Relaxed structures from a DFT study of the ligand transfer O* + MoF6 → O-MoF5* + F*, which hands F to a top Ti atom (originally bonded to 5 O) on bare anatase TiO2(101)

They can include metastable forms and reference structures, such as a clean host or a free molecule. Learned potentials proposed many of the starting structures, and made any amorphous part.

A slab (F6MoO128Ti64), relaxed in r2SCAN+rVV10 with the first 48 atoms held:
199
Lattice="12.7285 0 0 -3.7716 12.1569 0 0 0 30" pbc="T T F"
O 11.499 0.903 6
O 6.255 2.423 6
O 1.01 3.942 6
O 8.494 5.462 6
O 3.249 6.982 6
O -1.995 8.501 6
O 5.488 10.021 6
O 0.244 11.54 6
O 8.688 0.63 6.66
O 3.443 2.15 6.66
O 10.927 3.67 6.66
O 5.682 5.189 6.66
O 0.438 6.709 6.66
O 7.922 8.229 6.66
O 2.677 9.748 6.66
O -2.568 11.268 6.66
Ti 2.732 0.33 6.878
Ti 10.216 1.849 6.878
Ti 4.971 3.369 6.878
Ti -0.273 4.889 6.878
Ti 7.211 6.408 6.878
Ti 1.966 7.928 6.878
Ti 9.45 9.448 6.878
Ti 4.205 10.967 6.878
Ti 12.449 0.203 7.408
O 1.151 1.494 7.402
Ti 7.205 1.722 7.408
O 8.635 3.014 7.402
Ti 1.96 3.242 7.408
O 3.39 4.533 7.402
Ti 9.444 4.762 7.408
O -1.854 6.053 7.402
Ti 4.199 6.281 7.408
O 5.63 7.573 7.402
Ti -1.045 7.801 7.408
O 0.385 9.092 7.402
Ti 6.439 9.32 7.408
O 7.869 10.612 7.402
Ti 1.194 10.84 7.408
O 2.624 12.132 7.402
O 10.98 1.286 8.378
O 5.735 2.806 8.378
O 0.491 4.326 8.378
O 7.974 5.845 8.378
O 2.73 7.365 8.378
O -2.515 8.884 8.378
O 4.969 10.404 8.378
O -0.276 11.924 8.378
O 9.787 4.51 9.449
O -0.703 7.55 9.448
O 1.537 10.588 9.449
O 7.551 1.468 9.451
O 2.308 2.989 9.457
O 4.545 6.025 9.457
O 6.777 9.064 9.455
O -3.705 12.113 9.455
Ti 11.392 0.994 10.323
Ti 6.133 2.513 10.295
Ti 0.905 4.024 10.319
Ti 8.378 5.547 10.321
Ti 3.141 7.058 10.319
Ti -2.111 8.587 10.319
Ti 5.37 10.098 10.323
Ti 0.129 11.627 10.321
O 4.702 1.227 10.384
O -0.544 2.746 10.382
O 6.937 4.261 10.384
O 1.693 5.785 10.381
O 9.17 7.308 10.38
O 3.932 8.821 10.382
O -1.318 10.348 10.38
O 6.171 11.863 10.371
O 2.375 0.595 10.942
O 9.858 2.114 10.929
O 4.617 3.63 10.936
O -0.632 5.152 10.932
O 6.851 6.67 10.942
O 1.607 8.192 10.932
O 9.087 9.714 10.928
O 3.847 11.231 10.929
Ti 8.452 0.804 10.986
Ti 3.186 2.338 11.017
Ti 10.671 3.865 10.991
Ti 5.427 5.378 11.018
Ti 0.179 6.9 10.99
Ti 7.663 8.421 10.997
Ti 2.415 9.935 10.99
Ti -2.827 11.458 10.997
O 6.999 1.875 11.836
O 1.751 3.399 11.847
O 9.232 4.918 11.84
O 3.988 6.436 11.848
O -1.261 7.96 11.839
O 0.982 10.997 11.84
O 12.222 0.356 11.854
O 6.226 9.493 11.854
O 8.787 0.557 12.977
O 3.527 2.1 12.981
O 10.989 3.599 12.957
O 5.755 5.124 12.981
O 0.509 6.657 12.952
O 7.995 8.184 12.956
O 2.764 9.71 12.957
O -2.503 11.212 12.955
Ti 7.281 1.667 13.716
Ti 12.574 0.128 13.818
Ti 2.095 3.152 13.812
Ti 9.557 4.67 13.808
Ti 4.326 6.18 13.812
Ti -0.922 7.71 13.806
Ti 6.548 9.225 13.818
Ti 1.316 10.76 13.808
O 5.889 0.356 13.869
O 0.643 1.866 13.867
O 8.12 3.385 13.869
O 2.889 4.903 13.871
O 10.373 6.42 13.857
O 5.124 7.948 13.867
O -0.114 9.463 13.856
O 7.359 10.988 13.913
O 0.562 4.276 14.403
O 8.048 5.791 14.413
O 2.799 7.311 14.404
O -2.436 8.827 14.419
O -0.202 11.869 14.412
O 11.062 1.22 14.496
O 5.818 2.744 14.478
Ti -0.872 3.002 14.49
Ti 1.363 6.028 14.484
Ti 8.858 7.541 14.475
Ti 3.591 9.059 14.49
O 5.057 10.345 14.496
Ti -1.633 10.577 14.474
Ti 5.864 12.09 14.522
Ti 4.366 1.46 14.559
Ti 6.615 4.512 14.56
O 8.17 1.012 15.299
O 10.429 4.034 15.343
O -0.053 7.07 15.342
O 7.435 8.572 15.342
O 2.181 10.115 15.343
O -3.039 11.632 15.341
O 2.948 2.526 15.358
O 5.177 5.551 15.359
O -0.46 2.763 16.423
O 1.751 5.741 16.426
O 9.24 7.249 16.417
O 3.941 8.737 16.423
O -1.241 10.298 16.416
O 4.687 1.119 16.485
O 7.036 4.306 16.486
O 6.118 11.902 16.684
Ti 8.369 0.866 17.125
O 1.875 0.995 17.379
Ti 3.309 2.276 17.402
O 9.319 2.517 17.369
Ti 10.75 3.794 17.395
O 4.09 4.018 17.377
Ti 5.522 5.281 17.403
O -1.158 5.546 17.379
Ti 0.276 6.828 17.391
O 6.321 7.031 17.379
Ti 7.718 8.283 17.361
O 1.076 8.577 17.379
Ti 2.505 9.88 17.395
O 8.552 10.109 17.382
Ti -2.68 11.446 17.361
O 3.301 11.625 17.368
O 6.916 1.935 17.823
Ti 0.281 2.176 17.921
Ti 2.507 5.184 17.936
Ti 9.998 6.709 17.934
Ti 4.721 8.203 17.922
Ti -0.501 9.734 17.934
O 12.318 0.364 18.038
O 6.247 9.4 18.04
Ti 7.162 11.134 18.049
Ti 5.493 0.614 18.066
Ti 7.756 3.686 18.068
O 1.807 3.372 18.163
O 9.301 4.896 18.179
O 4.031 6.391 18.164
O -1.207 7.921 18.163
O 1.024 10.938 18.178
O 4.197 1.612 18.849
O 11.693 3.076 18.797
O 6.419 4.629 18.849
O 1.217 6.134 18.8
O 8.684 7.645 18.781
O 3.47 9.193 18.797
O -1.785 10.713 18.781
O 8.869 0.497 19.152
F 7.099 11.182 19.827
F 6.485 0.476 19.964
F 8.178 2.777 19.965
Mo 8.258 0.942 20.711
F 9.797 1.419 21.541
F 4.489 11.483 21.532
F 7.164 1.747 21.972

A slab (F6MoO128Ti64), relaxed in r2SCAN+rVV10 with the first 48 atoms held:
199
Lattice="12.7285 0 0 -3.7716 12.1569 0 0 0 30" pbc="T T F"
O 11.499 0.903 6
O 6.255 2.423 6
O 1.01 3.942 6
O 8.494 5.462 6
O 3.249 6.982 6
O -1.995 8.501 6
O 5.488 10.021 6
O 0.244 11.54 6
O 8.688 0.63 6.66
O 3.443 2.15 6.66
O 10.927 3.67 6.66
O 5.682 5.189 6.66
O 0.438 6.709 6.66
O 7.922 8.229 6.66
O 2.677 9.748 6.66
O -2.568 11.268 6.66
Ti 2.732 0.33 6.878
Ti 10.216 1.849 6.878
Ti 4.971 3.369 6.878
Ti -0.273 4.889 6.878
Ti 7.211 6.408 6.878
Ti 1.966 7.928 6.878
Ti 9.45 9.448 6.878
Ti 4.205 10.967 6.878
Ti 12.449 0.203 7.408
O 1.151 1.494 7.402
Ti 7.205 1.722 7.408
O 8.635 3.014 7.402
Ti 1.96 3.242 7.408
O 3.39 4.533 7.402
Ti 9.444 4.762 7.408
O -1.854 6.053 7.402
Ti 4.199 6.281 7.408
O 5.63 7.573 7.402
Ti -1.045 7.801 7.408
O 0.385 9.092 7.402
Ti 6.439 9.32 7.408
O 7.869 10.612 7.402
Ti 1.194 10.84 7.408
O 2.624 12.132 7.402
O 10.98 1.286 8.378
O 5.735 2.806 8.378
O 0.491 4.326 8.378
O 7.974 5.845 8.378
O 2.73 7.365 8.378
O -2.515 8.884 8.378
O 4.969 10.404 8.378
O -0.276 11.924 8.378
O 7.549 1.468 9.45
O 2.303 2.988 9.449
O 9.789 4.509 9.45
O 4.542 6.029 9.449
O 6.783 9.069 9.449
O -3.707 12.107 9.449
O -0.7 7.547 9.452
O 1.539 10.586 9.452
Ti 11.385 0.987 10.323
Ti 6.14 2.505 10.322
Ti 0.897 4.027 10.323
Ti 8.382 5.547 10.322
Ti 3.134 7.067 10.32
Ti -2.107 8.584 10.323
Ti 5.374 10.105 10.323
Ti 0.133 11.621 10.323
O 4.7 1.223 10.38
O -0.546 2.745 10.38
O 6.939 4.264 10.379
O 1.694 5.784 10.38
O 9.179 7.303 10.38
O 3.933 8.823 10.381
O -1.31 10.341 10.381
O 6.172 11.862 10.38
O 2.374 0.592 10.928
O 9.857 2.113 10.93
O 4.613 3.631 10.926
O -0.63 5.152 10.935
O 6.853 6.672 10.926
O 1.608 8.191 10.931
O 9.093 9.711 10.929
O 3.848 11.229 10.935
Ti 8.43 0.822 10.988
Ti 3.184 2.339 10.985
Ti 10.669 3.86 10.988
Ti 5.427 5.378 10.982
Ti 0.18 6.899 10.992
Ti 7.664 8.42 10.986
Ti 2.42 9.938 10.994
Ti -2.826 11.458 10.986
O 12.242 0.357 11.845
O 6.996 1.874 11.845
O 1.754 3.395 11.845
O 9.238 4.918 11.845
O 3.99 6.436 11.846
O -1.252 7.953 11.847
O 6.231 9.474 11.845
O 0.988 10.993 11.848
O 5.768 5.126 12.943
O 8.774 0.57 12.956
O 3.528 2.087 12.953
O 11.01 3.605 12.956
O 0.529 6.65 12.963
O 8.006 8.166 12.954
O 2.761 9.678 12.963
O -2.483 11.205 12.953
Ti 12.585 0.103 13.812
Ti 7.34 1.618 13.813
Ti 2.094 3.142 13.811
Ti 9.583 4.664 13.813
Ti 4.328 6.187 13.801
Ti -0.906 7.701 13.816
Ti 6.575 9.222 13.811
Ti 1.332 10.738 13.816
O 5.912 0.328 13.872
O 0.666 1.851 13.87
O 8.153 3.369 13.863
O 2.904 4.893 13.871
O 10.393 6.41 13.871
O 5.142 7.931 13.871
O -0.1 9.449 13.87
O 7.385 10.969 13.87
O 11.071 1.219 14.422
O 5.825 2.737 14.413
O 0.578 4.258 14.411
O 8.067 5.779 14.413
O -2.424 8.818 14.419
O 5.06 10.34 14.411
O -0.185 11.857 14.419
Ti 4.382 1.456 14.477
Ti -0.861 2.976 14.479
Ti 6.631 4.49 14.456
Ti 1.378 6.013 14.493
O 2.827 7.293 14.455
Ti 8.863 7.538 14.477
Ti 3.621 9.056 14.494
Ti -1.627 10.575 14.475
Ti 5.857 12.094 14.479
O 2.975 2.493 15.348
O 5.222 5.528 15.332
O 7.456 8.575 15.349
O -3.035 11.611 15.348
O 8.218 0.974 15.353
O 10.46 4.016 15.353
O -0.031 7.057 15.357
O 2.206 10.093 15.357
O 4.789 1.159 16.423
O -0.457 2.68 16.424
O 7.029 4.197 16.406
O 1.742 5.673 16.436
O 9.268 7.237 16.423
O 4.053 8.808 16.436
O -1.221 10.275 16.421
O 6.26 11.797 16.424
Ti 5.541 5.293 17.332
Ti 8.562 0.73 17.396
O 1.885 0.949 17.387
Ti 3.316 2.241 17.395
O 9.363 2.477 17.394
Ti 10.794 3.761 17.396
O 4.122 3.984 17.389
O -1.122 5.509 17.408
Ti 0.311 6.8 17.397
O 6.371 7.036 17.389
Ti 7.796 8.323 17.394
O 1.124 8.547 17.393
Ti 2.552 9.843 17.396
O 8.607 10.073 17.386
Ti -2.691 11.358 17.391
O 3.361 11.593 17.408
Ti 5.551 0.598 17.922
Ti 0.304 2.112 17.923
Ti 7.772 3.65 17.92
Ti 2.539 5.142 17.94
Ti 10.029 6.675 17.922
Ti 4.795 8.206 17.941
Ti -0.457 9.712 17.919
Ti 7.027 11.237 17.923
O 4.039 6.399 17.976
O 7.077 1.822 18.148
O 9.311 4.856 18.148
O -1.17 7.893 18.147
O 1.07 10.932 18.147
O 12.329 0.292 18.151
O 1.833 3.32 18.16
O 6.327 9.419 18.159
O 9.516 0.031 18.802
O 4.266 1.541 18.804
O 11.745 3.056 18.802
O 6.48 4.602 18.776
O 1.267 6.117 18.811
O 8.747 7.623 18.803
O 3.487 9.132 18.811
O -1.741 10.659 18.799
F 3.594 5.076 20.232
F 5.176 7.23 20.224
F 2.801 7.319 21.187
Mo 4.243 6.261 21.509
F 5.7 5.193 21.712
F 3.336 5.343 22.792
F 4.852 7.407 22.785

A slab (F6MoO128Ti64), relaxed in r2SCAN+rVV10 with the first 48 atoms held:
199
Lattice="12.7285 0 0 -3.7716 12.1569 0 0 0 30" pbc="T T F"
O 11.499 0.903 6
O 6.255 2.423 6
O 1.01 3.942 6
O 8.494 5.462 6
O 3.249 6.982 6
O -1.995 8.501 6
O 5.488 10.021 6
O 0.244 11.54 6
O 8.688 0.63 6.66
O 3.443 2.15 6.66
O 10.927 3.67 6.66
O 5.682 5.189 6.66
O 0.438 6.709 6.66
O 7.922 8.229 6.66
O 2.677 9.748 6.66
O -2.568 11.268 6.66
Ti 2.732 0.33 6.878
Ti 10.216 1.849 6.878
Ti 4.971 3.369 6.878
Ti -0.273 4.889 6.878
Ti 7.211 6.408 6.878
Ti 1.966 7.928 6.878
Ti 9.45 9.448 6.878
Ti 4.205 10.967 6.878
Ti 12.449 0.203 7.408
O 1.151 1.494 7.402
Ti 7.205 1.722 7.408
O 8.635 3.014 7.402
Ti 1.96 3.242 7.408
O 3.39 4.533 7.402
Ti 9.444 4.762 7.408
O -1.854 6.053 7.402
Ti 4.199 6.281 7.408
O 5.63 7.573 7.402
Ti -1.045 7.801 7.408
O 0.385 9.092 7.402
Ti 6.439 9.32 7.408
O 7.869 10.612 7.402
Ti 1.194 10.84 7.408
O 2.624 12.132 7.402
O 10.98 1.286 8.378
O 5.735 2.806 8.378
O 0.491 4.326 8.378
O 7.974 5.845 8.378
O 2.73 7.365 8.378
O -2.515 8.884 8.378
O 4.969 10.404 8.378
O -0.276 11.924 8.378
O 7.547 1.471 9.449
O 9.786 4.51 9.448
O -0.703 7.549 9.449
O 2.306 2.986 9.457
O 4.538 6.025 9.455
O 6.784 9.074 9.455
O 1.541 10.585 9.451
O -3.703 12.107 9.457
Ti 11.395 0.984 10.319
Ti 6.139 2.507 10.321
Ti 0.902 4.019 10.319
Ti 8.378 5.548 10.319
Ti 3.132 7.058 10.323
Ti -2.11 8.587 10.321
Ti 5.381 10.111 10.323
Ti 0.123 11.63 10.295
O 4.698 1.222 10.384
O -0.547 2.745 10.38
O 6.931 4.268 10.38
O 1.693 5.781 10.382
O 9.172 7.309 10.38
O 3.931 8.824 10.371
O -1.309 10.345 10.384
O 6.174 11.863 10.382
O 2.378 0.591 10.936
O 9.857 2.113 10.932
O 4.612 3.631 10.942
O -0.632 5.153 10.932
O 6.848 6.675 10.928
O 1.607 8.191 10.929
O 9.093 9.713 10.942
O 3.847 11.231 10.929
Ti 8.433 0.826 10.992
Ti 3.188 2.339 11.018
Ti 10.668 3.861 10.99
Ti 5.424 5.381 10.998
Ti 0.176 6.895 10.991
Ti 7.662 8.418 10.997
Ti 2.442 9.921 10.987
Ti -2.823 11.456 11.018
O 12.24 0.36 11.848
O 6.992 1.879 11.841
O 1.749 3.397 11.848
O 9.229 4.921 11.839
O -1.257 7.958 11.84
O 0.988 10.993 11.836
O 3.987 6.454 11.854
O 6.211 9.473 11.854
O 8.75 0.559 12.956
O 3.516 2.085 12.981
O 10.998 3.618 12.952
O 5.755 5.144 12.955
O 0.524 6.671 12.957
O 7.986 8.172 12.956
O 2.775 9.676 12.978
O -2.484 11.217 12.981
Ti 1.272 10.783 13.715
Ti 12.584 0.113 13.812
Ti 7.317 1.631 13.808
Ti 2.087 3.141 13.812
Ti 9.568 4.671 13.806
Ti 4.308 6.186 13.818
Ti -0.924 7.721 13.808
Ti 6.564 9.246 13.818
O 5.881 0.346 13.868
O 0.65 1.863 13.871
O 8.133 3.381 13.856
O 2.885 4.909 13.867
O 10.375 6.424 13.856
O 5.12 7.948 13.914
O -0.122 9.475 13.869
O 7.361 10.984 13.867
O 11.051 1.237 14.403
O 5.809 2.752 14.412
O 0.559 4.272 14.403
O 8.053 5.787 14.419
O -2.441 8.829 14.412
Ti -0.877 2.988 14.484
Ti 6.619 4.501 14.474
Ti 1.351 6.019 14.49
O 2.817 7.306 14.496
Ti 8.857 7.538 14.475
Ti 3.625 9.05 14.527
O 5.051 10.338 14.496
O -0.193 11.863 14.479
Ti 5.846 12.119 14.49
Ti 4.375 1.472 14.559
Ti -1.643 10.579 14.559
O 8.19 0.995 15.343
O 10.436 4.031 15.342
O 5.195 5.532 15.341
O -0.058 7.076 15.343
O 7.45 8.593 15.341
O 2.158 10.13 15.299
O 2.938 2.512 15.359
O -3.063 11.644 15.359
O -0.488 2.702 16.426
O 7.001 4.21 16.417
O 1.701 5.697 16.423
O 9.248 7.26 16.416
O 6.257 11.881 16.423
O 4.797 1.267 16.486
O -1.323 10.236 16.485
O 3.879 8.863 16.679
Ti 2.357 9.984 17.125
Ti 8.51 0.756 17.394
O 1.851 0.979 17.378
Ti 3.283 2.242 17.403
O 9.331 2.508 17.379
Ti 10.764 3.79 17.39
O 4.081 3.991 17.38
Ti 5.478 5.244 17.36
O -1.165 5.538 17.379
Ti 0.266 6.841 17.393
O 6.312 7.07 17.381
Ti 7.808 8.408 17.36
O 1.062 8.586 17.368
O 8.591 10.113 17.38
Ti -2.703 11.394 17.402
O 3.308 11.635 17.368
O 0.905 11.054 17.822
Ti 0.267 2.146 17.936
Ti 7.758 3.67 17.934
Ti 2.481 5.164 17.922
Ti 9.987 6.696 17.934
Ti 6.997 11.294 17.922
O 4.006 6.361 18.037
Ti 4.922 8.094 18.047
O 6.306 9.483 18.037
Ti 5.517 0.647 18.067
Ti -0.518 9.732 18.068
O 12.295 0.333 18.163
O 7.061 1.858 18.179
O 1.791 3.352 18.164
O 9.281 4.882 18.163
O -1.216 7.899 18.178
O 9.453 0.038 18.797
O 4.18 1.589 18.849
O 11.706 3.096 18.8
O 6.444 4.607 18.781
O 1.23 6.154 18.797
O 8.703 7.674 18.78
O -1.814 10.73 18.849
O 2.862 9.611 19.146
F 4.862 8.138 19.826
F 0.478 9.595 19.962
F 2.171 11.892 19.964
Mo 2.256 10.058 20.708
F 2.257 8.442 21.529
F 3.799 10.534 21.53
F 1.165 10.86 21.974

A slab (F6MoO128Ti64), relaxed in r2SCAN+rVV10 with the first 48 atoms held:
199
Lattice="12.7285 0 0 -3.7716 12.1569 0 0 0 30" pbc="T T F"
O 11.499 0.903 6
O 6.255 2.423 6
O 1.01 3.942 6
O 8.494 5.462 6
O 3.249 6.982 6
O -1.995 8.501 6
O 5.488 10.021 6
O 0.244 11.54 6
O 8.688 0.63 6.66
O 3.443 2.15 6.66
O 10.927 3.67 6.66
O 5.682 5.189 6.66
O 0.438 6.709 6.66
O 7.922 8.229 6.66
O 2.677 9.748 6.66
O -2.568 11.268 6.66
Ti 2.732 0.33 6.878
Ti 10.216 1.849 6.878
Ti 4.971 3.369 6.878
Ti -0.273 4.889 6.878
Ti 7.211 6.408 6.878
Ti 1.966 7.928 6.878
Ti 9.45 9.448 6.878
Ti 4.205 10.967 6.878
Ti 12.449 0.203 7.408
O 1.151 1.494 7.402
Ti 7.205 1.722 7.408
O 8.635 3.014 7.402
Ti 1.96 3.242 7.408
O 3.39 4.533 7.402
Ti 9.444 4.762 7.408
O -1.854 6.053 7.402
Ti 4.199 6.281 7.408
O 5.63 7.573 7.402
Ti -1.045 7.801 7.408
O 0.385 9.092 7.402
Ti 6.439 9.32 7.408
O 7.869 10.612 7.402
Ti 1.194 10.84 7.408
O 2.624 12.132 7.402
O 10.98 1.286 8.378
O 5.735 2.806 8.378
O 0.491 4.326 8.378
O 7.974 5.845 8.378
O 2.73 7.365 8.378
O -2.515 8.884 8.378
O 4.969 10.404 8.378
O -0.276 11.924 8.378
O 7.548 1.471 9.449
O 9.786 4.51 9.448
O -0.703 7.549 9.449
O 2.306 2.986 9.457
O 4.538 6.025 9.455
O 6.784 9.074 9.455
O 1.541 10.585 9.451
O -3.703 12.107 9.457
Ti 11.395 0.984 10.319
Ti 6.139 2.508 10.321
Ti 0.902 4.019 10.319
Ti 8.378 5.548 10.319
Ti 3.131 7.058 10.323
Ti -2.111 8.587 10.321
Ti 5.38 10.112 10.323
Ti 0.122 11.631 10.295
O 4.698 1.222 10.384
O -0.547 2.745 10.38
O 6.931 4.268 10.38
O 1.693 5.781 10.382
O 9.171 7.309 10.38
O 3.931 8.824 10.371
O -1.309 10.345 10.384
O 6.174 11.863 10.382
O 2.378 0.591 10.936
O 9.857 2.113 10.932
O 4.612 3.631 10.942
O -0.632 5.153 10.932
O 6.848 6.675 10.928
O 1.607 8.191 10.929
O 9.093 9.713 10.942
O 3.847 11.231 10.929
Ti 8.433 0.826 10.991
Ti 3.188 2.339 11.017
Ti 10.668 3.861 10.99
Ti 5.424 5.381 10.997
Ti 0.176 6.896 10.991
Ti 7.662 8.418 10.997
Ti 2.442 9.922 10.986
Ti -2.824 11.456 11.018
O 12.24 0.36 11.848
O 6.992 1.879 11.84
O 1.749 3.397 11.848
O 9.229 4.921 11.839
O -1.257 7.958 11.84
O 0.988 10.993 11.836
O 3.987 6.454 11.854
O 6.211 9.473 11.854
O 8.75 0.559 12.957
O 3.516 2.085 12.981
O 10.998 3.618 12.952
O 5.755 5.144 12.956
O 0.524 6.671 12.957
O 7.986 8.172 12.956
O 2.775 9.676 12.978
O -2.484 11.217 12.981
Ti 1.272 10.784 13.715
Ti 12.584 0.113 13.812
Ti 7.318 1.631 13.808
Ti 2.086 3.141 13.812
Ti 9.567 4.671 13.806
Ti 4.308 6.185 13.818
Ti -0.924 7.721 13.808
Ti 6.564 9.246 13.818
O 5.881 0.346 13.868
O 0.65 1.863 13.871
O 8.133 3.38 13.856
O 2.885 4.909 13.867
O 10.375 6.424 13.856
O 5.12 7.948 13.914
O -0.122 9.474 13.869
O 7.361 10.984 13.867
O 11.051 1.237 14.403
O 5.809 2.752 14.412
O 0.559 4.272 14.403
O 8.053 5.787 14.419
O -2.441 8.829 14.412
Ti -0.877 2.988 14.484
Ti 6.618 4.501 14.474
Ti 1.351 6.019 14.49
O 2.817 7.306 14.496
Ti 8.856 7.538 14.475
Ti 3.625 9.05 14.526
O 5.051 10.338 14.496
O -0.193 11.862 14.479
Ti 5.845 12.119 14.49
Ti 4.375 1.472 14.558
Ti -1.644 10.578 14.559
O 8.19 0.995 15.343
O 10.436 4.031 15.342
O 5.195 5.532 15.341
O -0.058 7.076 15.343
O 7.45 8.592 15.341
O 2.159 10.13 15.299
O 2.938 2.512 15.359
O -3.063 11.644 15.359
O -0.488 2.702 16.426
O 7.001 4.21 16.417
O 1.701 5.697 16.423
O 9.248 7.259 16.417
O 6.257 11.881 16.423
O 4.797 1.267 16.485
O -1.323 10.236 16.485
O 3.879 8.863 16.68
Ti 2.357 9.984 17.125
Ti 8.51 0.756 17.394
O 1.851 0.979 17.377
Ti 3.283 2.242 17.403
O 9.331 2.507 17.379
Ti 10.765 3.789 17.39
O 4.081 3.991 17.379
Ti 5.478 5.244 17.361
O -1.164 5.538 17.379
Ti 0.266 6.842 17.394
O 6.312 7.07 17.381
Ti 7.809 8.407 17.361
O 1.062 8.586 17.368
O 8.591 10.113 17.38
Ti -2.703 11.394 17.402
O 3.309 11.635 17.368
O 0.905 11.053 17.822
Ti 0.267 2.145 17.936
Ti 7.758 3.67 17.934
Ti 2.481 5.164 17.922
Ti 9.988 6.696 17.934
Ti 6.998 11.293 17.922
O 4.006 6.361 18.037
Ti 4.922 8.094 18.047
O 6.306 9.482 18.037
Ti 5.517 0.647 18.067
Ti -0.518 9.732 18.068
O 12.295 0.333 18.163
O 7.062 1.857 18.179
O 1.791 3.352 18.163
O 9.281 4.882 18.163
O -1.216 7.899 18.178
O 9.453 0.038 18.797
O 4.18 1.589 18.849
O 11.706 3.095 18.8
O 6.444 4.607 18.781
O 1.231 6.154 18.797
O 8.704 7.674 18.781
O -1.814 10.73 18.849
O 2.861 9.611 19.147
F 4.862 8.139 19.826
F 0.477 9.595 19.962
F 2.17 11.892 19.964
Mo 2.254 10.058 20.709
F 2.256 8.443 21.529
F 3.797 10.534 21.531
F 1.163 10.86 21.974
